Computed values

According to r²SCAN+rVV10, Ca2Pb2MgSnTe6 (C2/m) has a total magnetic moment per atom of 0.00 Bohr magnetons per atom.
According to r²SCAN+rVV10, Ta<sub>8</sub>W (P-31m, #162) has an incompressibility of 217 GPa.
At the r²SCAN level, PdGe<sub>2</sub> (Pnnm, #58) shows a minimum swap energy ΔE<sub>swap</sub> over pairs of unlike atoms of 1.65 eV.
At the r²SCAN level, a neutral N vacancy defect in ZrTi<sub>5</sub>N<sub>6</sub> (C2/m, #12) shows a ΔM<sub>tot</sub> per vacancy of 0.00 μB.